HSE06+SOC gives AlGaAs (Al content 12.5%)/Ge, pseudomorphic on Ge(110) (remark: this method failed a lab check: barrier for electrons) a conduction-band edge of Ge above that of Al₀.₁₂₅Ga₀.₈₇₅As of -0.051 eV.

HSE06+SOC predicts that Zn₀.₂₅Cd₀.₇₅S₀.₈₇₅Se₀.₁₂₅/ZnSe, pseudomorphic on ZnSe(001) has a conduction-band edge of ZnSe above that of Zn₀.₂₅Cd₀.₇₅S₀.₈₇₅Se₀.₁₂₅ of 0.657 eV, a valence-band edge of Zn₀.₂₅Cd₀.₇₅S₀.₈₇₅Se₀.₁₂₅ above that of ZnSe of -0.456 eV, a computed energy gap of Zn₀.₂₅Cd₀.₇₅S₀.₈₇₅Se₀.₁₂₅ of 2.122 eV and a computed energy gap of ZnSe of 2.323 eV.

HSE06+SOC predicts that AlGaP (Al content 43.75%)/AlPSb (Sb content 6.25%), pseudomorphic on GaP(001) has a conduction-band edge of AlP₀.₉₃₇₅Sb₀.₀₆₂₅ above that of Al₀.₄₃₇₅Ga₀.₅₆₂₅P of -0.376 eV, a valence-band edge of Al₀.₄₃₇₅Ga₀.₅₆₂₅P above that of AlP₀.₉₃₇₅Sb₀.₀₆₂₅ of -0.098 eV, a computed energy gap of Al₀.₄₃₇₅Ga₀.₅₆₂₅P of 2.216 eV and a computed energy gap of AlP₀.₉₃₇₅Sb₀.₀₆₂₅ of 1.742 eV.

HSE06+SOC predicts that InAs0.5Sb0.5/AlSb on InAs0.6875Sb0.3125(001) has a conduction-band edge of AlSb above that of InAs₀.₅Sb₀.₅ of 1.136 eV, a valence-band edge of InAs₀.₅Sb₀.₅ above that of AlSb of 0.229 eV and a computed energy gap of AlSb of 1.437 eV.

HSE06+SOC predicts that AlAsSb (Sb content 87.5%)/InGaSb (In content 12.5%), pseudomorphic on InAs(001) has a conduction-band edge of In₀.₁₂₅Ga₀.₈₇₅Sb above that of AlAs₀.₁₂₅Sb₀.₈₇₅ of -0.468 eV, a valence-band edge of AlAs₀.₁₂₅Sb₀.₈₇₅ above that of In₀.₁₂₅Ga₀.₈₇₅Sb of -0.561 eV, a computed energy gap of AlAs₀.₁₂₅Sb₀.₈₇₅ of 1.497 eV and a computed energy gap of In₀.₁₂₅Ga₀.₈₇₅Sb of 0.468 eV.

HSE06+SOC predicts that GaAsSb (Sb content 56.25%)/Al₀.₆₂₅Ga₀.₃₇₅As₀.₃₇₅Sb₀.₆₂₅, pseudomorphic on InP(001) has a conduction-band edge of Al₀.₆₂₅Ga₀.₃₇₅As₀.₃₇₅Sb₀.₆₂₅ above that of GaAs₀.₄₃₇₅Sb₀.₅₆₂₅ of 0.476 eV, a valence-band edge of GaAs₀.₄₃₇₅Sb₀.₅₆₂₅ above that of Al₀.₆₂₅Ga₀.₃₇₅As₀.₃₇₅Sb₀.₆₂₅ of 0.216 eV, a computed energy gap of GaAs₀.₄₃₇₅Sb₀.₅₆₂₅ of 0.693 eV and a computed energy gap of Al₀.₆₂₅Ga₀.₃₇₅As₀.₃₇₅Sb₀.₆₂₅ of 1.384 eV.

a dielectric-dependent hybrid+SOC gives β-AlIn0.25Ga0.75O3/β-Ga2O3 on β-AlIn0.25Ga0.75O3(010) a conduction-band edge of β-Ga₂O₃ above that of β-AlIn₀.₂₅Ga₀.₇₅O₃ of -0.622 eV, a computed energy gap of β-AlIn₀.₂₅Ga₀.₇₅O₃ of 5.796 eV and a computed energy gap of β-Ga₂O₃ of 5.113 eV.

HSE06+SOC predicts that Ge/AlAsP (P content 62.5%), pseudomorphic on Ge(110) (remark: this method failed a lab check: barrier for electrons) has a conduction-band edge of AlAs₀.₃₇₅P₀.₆₂₅ above that of Ge of -0.166 eV.

HSE06+SOC gives AlAsSb (Sb content 25%)/AlGaAs (Al content 56.25%), pseudomorphic on AlAs(001) a conduction-band edge of Al₀.₅₆₂₅Ga₀.₄₃₇₅As above that of AlAs₀.₇₅Sb₀.₂₅ of 0.285 eV, a valence-band edge of AlAs₀.₇₅Sb₀.₂₅ above that of Al₀.₅₆₂₅Ga₀.₄₃₇₅As of 0.232 eV, a computed energy gap of AlAs₀.₇₅Sb₀.₂₅ of 1.430 eV and a computed energy gap of Al₀.₅₆₂₅Ga₀.₄₃₇₅As of 1.948 eV.

HSE06+SOC gives Mg₀.₁₂₅Cd₀.₀₆₂₅Zn₀.₈₁₂₅O/MgZnO (Mg content 6.25%), pseudomorphic on Mg₀.₀₆₂₅Zn₀.₉₃₇₅O(0001) a conduction-band edge of Mg₀.₀₆₂₅Zn₀.₉₃₇₅O above that of Mg₀.₁₂₅Cd₀.₀₆₂₅Zn₀.₈₁₂₅O of 0.085 eV, a computed energy gap of Mg₀.₁₂₅Cd₀.₀₆₂₅Zn₀.₈₁₂₅O of 2.533 eV and a computed energy gap of Mg₀.₀₆₂₅Zn₀.₉₃₇₅O of 2.606 eV.

a dielectric-dependent hybrid+SOC predicts that BiAlO3/CaHf0.5Sn0.5O3 on BiAl0.75Y0.25O3(001) (remark: this method failed a lab check: barrier for electrons) has a conduction-band edge of CaHf₀.₅Sn₀.₅O₃ above that of BiAlO₃ of 3.089 eV.

HSE06+SOC gives Si/SiGe (Ge content 12.5%), pseudomorphic on Si₀.₈₇₅Ge₀.₁₂₅(001) a conduction-band edge of Si₀.₈₇₅Ge₀.₁₂₅ above that of Si of 0.100 eV, a valence-band edge of Si above that of Si₀.₈₇₅Ge₀.₁₂₅ of -0.076 eV, a computed energy gap of Si of 1.047 eV and a computed energy gap of Si₀.₈₇₅Ge₀.₁₂₅ of 1.071 eV.